PBEsol+D3(BJ) gives TlInSe2O6F2 (Pm, #6) a volume of 15.1 Å^3/atom.